Computed values

| Crystal | Symmetry | Method | V/N [A^3/atom] |
|---|---|---|---|
| InGaAl4Sb2As4 | Cm | GGA-PBEsol | 25.8 |